Task: estimate the LAK on r²SCAN geometries result for an O atom (bonded to 1 Ga and 2 Zn; 2.56 Å from the defect) at an O vacancy (charge 0; the missing O was bonded to 1 In, 1 Ga and 2 Zn; nearest metals Ga at 1.8 Å, In at 2.3 Å, Zn at 2.5 Å, Zn at 2.5 Å and Zn at 3.2 Å) in InGaZnO<sub>4</sub> with an amorphous structure (remark: such values missed their lab check; a learned potential made the glass).
Answer: C_Q (e²qQ/h) of ¹⁷O 4.17 MHz